{"formula": "SnSSe on ZrSe2 with the S plane at the interface (S-Sn-Se upward), AbC CbA stacking", "case": "stacking listed bottom to top, anions in uppercase, layers strained to a common in-plane lattice constant", "xc": "optB86b-vdW", "remark": "not checked against measurements; rough, as the gap is nearly or fully closed; sensitive to the choice of valence shells", "stacking energy with respect to AbC AcB [meV per unit cell]": 84.77, "van der Waals gap (distance between facing atomic planes) [Å]": 3.600}
{"formula": "bilayer with SnS2 below and HfSSe above, AbC BaC stacking, HfSSe layered Se-Hf-S from the bottom", "case": "stacking listed bottom to top, anions in uppercase, layers strained to a common in-plane lattice constant", "xc": "r²SCAN+rVV10", "remark": "not checked against measurements", "stacking energy with respect to AbC AcB [meV per unit cell]": -7.53, "van der Waals gap (distance between facing atomic planes) [Å]": 3.104, "Δφ (electrostatic potential in vacuum, above minus below) [mV]": 14.1, "frequency of the shearing vibration between rigid layers [1/cm]": 16.5, "out-of-plane rigid-layer mode frequency [1/cm]": 30.7, "electron transfer between the layers (positive when the upper layer gains electrons) [×10¹² cm⁻²]": -0.15}
{"formula": "a bilayer of SnSSe (S-Sn-Se from the bottom) on SnS2 with its upper layer shifted 1/6 of the cell's long diagonal from AbC CbA stacking", "case": "sites lettered from the bottom, anions in capitals, strained to a common lattice, AbC AcB is at 1/3", "xc": "r²SCAN+rVV10", "remark": "not checked against measurements", "stacking energy with respect to AbC AcB [meV per unit cell]": 49.70, "van der Waals gap (distance between facing atomic planes) [Å]": 3.488, "Δφ (electrostatic potential in vacuum, above minus below) [mV]": 302.2}
{"formula": "a bilayer of PtSSe (Se-Pt-S from the bottom) on PtSe2 in AbC BaC stacking", "case": "sites lettered from the bottom, anions in capitals, strained to a common lattice", "xc": "HSE06-D3(BJ) on r²SCAN+rVV10 geometries", "remark": "not checked against measurements; sensitive to the layer spacing, which this method didn't relax", "stacking energy with respect to AbC AcB [meV per unit cell]": -2.83}
{"formula": "bilayer with SnSe2 below and SnSSe above, AbC BaC stacking, SnSSe layered S-Sn-Se from the bottom", "case": "stacking listed bottom to top, anions in uppercase, layers strained to a common in-plane lattice constant", "xc": "optB86b-vdW", "remark": "not checked against measurements; sensitive to the choice of valence shells", "stacking energy with respect to AbC AcB [meV per unit cell]": -5.67, "van der Waals gap (distance between facing atomic planes) [Å]": 2.864}